Simulation summary

r2SCAN+rVV10 predicts that the reaction H2O → OH* + H* (dissociative adsorption) on clean Ta(110) (cell cross-section 1.23 nm² parallel to the surface) has a zero-point correction to Ea from the adsorbed state of -0.14 eV, a ZPE correction to the apparent activation barrier, measured from the separated reactants of -0.07 eV, a zero-point energy correction to the adsorption energy before reaction of 0.08 eV and a zero-point vibrational contribution to the energy of reaction, with the separated reactants as the zero of energy and the product as the final state of -0.02 eV.

r2SCAN+rVV10 predicts that the etch step (*Si)2(*SiH)SiH + Br(g) → (*Si)2(*SiH)Si• + HBr(g) (Br• taking H) on silicon (100) surface in the 2×1 reconstruction with one hydrogen atom at each end of every dimer (computational cell spanning 1.18 nm² in the surface plane) (remark: the saddle may be that of another motion) has a zero-point correction to the activation barrier (from the start of the path) of 0.01 eV.

r2SCAN+rVV10 gives the reaction O-H* + SiH(NMe2)3 → O-SiH(NMe2)2* + HNMe2 (first ligand exchange) on hydroxylated anatase TiO2(001) surface with a terminal OH density of 4.7 nm⁻² (cell cross-section 1.28 nm² parallel to the surface) (remark: the saddle covers only a later part of the step) a zero-point correction to the activation barrier, from the start of the path of 0.04 eV and a ZPE correction to the apparent activation barrier, measured from the separated reactants of 0.11 eV.

r2SCAN+rVV10 predicts that the reaction H(g) + SiH2Cl* → SiH2* + HCl(g) (abstraction by a radical) at a surface C atom at a step's edge on otherwise H-covered 4H-SiC(0001) with bilayer steps (a neighbouring C bears H, 2.62 nm² cell) has a zero-point correction to Ea from the adsorbed state of -0.01 eV, a ZPE correction to the apparent activation barrier, measured from the separated reactants of 0.03 eV, a zero-point energy correction to the adsorption energy before reaction of 0.04 eV and a ZPE correction to the reaction energy, separated reactants → separated products of 0.09 eV.

r2SCAN+rVV10 predicts that the reaction O-H* + ZnEt2 → O-ZnEt* + C2H6 (first ligand exchange) on hydroxylated monoclinic ZrO2(001), with 7.5 bridging OH per nm² (1.07 nm² cell) has a ΔE_ZPE for the forward barrier from the adsorbed state of -0.10 eV, a ZPE(TS) − ZPE(separated reactants) of -0.10 eV, a zero-point energy correction to the adsorption energy before reaction of 0.00 eV and a ZPE correction to the reaction energy from separated reactants to separated products of 0.01 eV.

r2SCAN+rVV10 gives the etch step (*Ge)GeF3 + H2O(g) → *GeH + GeF3(OH)(g) (H2O breaking the last Ge-Ge back bond) on Ge(111) with a single hydrogen atom chemisorbed on each first-layer germanium atom (computational cell spanning 1.25 nm² in the surface plane) a ZPE(TS) − ZPE(adsorbed reactant) of -0.16 eV, a change in zero-point energy from the separated reactants to the transition state of -0.08 eV, a ZPE correction to the reactant adsorption energy of 0.08 eV and a ZPE correction to the reaction energy (separated reactants → separated products) of -0.03 eV.

r2SCAN+rVV10 gives the reaction O-H* + O-ZnCl* → (O)2Zn* + HCl (later ligand exchange; following O-H* + ZnCl2 → O-ZnCl* + HCl; the grafted Zn is bonded to one O and one OH of the surface) on a-SiO2 with 4.1 OH/nm² (cell cross-section 1.45 nm² parallel to the surface) (remark: one patch of a glass that a learned potential made; the saddle may be that of another motion) a ΔE_ZPE of activation of -0.10 eV.

r2SCAN+rVV10 gives the reaction AsH3(g) → AsH2* + H* (dissociative adsorption; AsH2 goes to the In atom and H to the P atom) at two bonded surface atoms (bare In and bare P) on InP (111)A (clean, 2x2 reconstruction) (cell cross-section 1.80 nm² parallel to the surface) a zero-point correction to Ea from the adsorbed state of -0.09 eV, a ZPE correction to the apparent activation barrier, measured from the separated reactants of -0.05 eV, a zero-point energy correction to the adsorption energy before reaction of 0.04 eV and a zero-point vibrational contribution to the energy of reaction, with the separated reactants as the zero of energy and the product as the final state of 0.04 eV.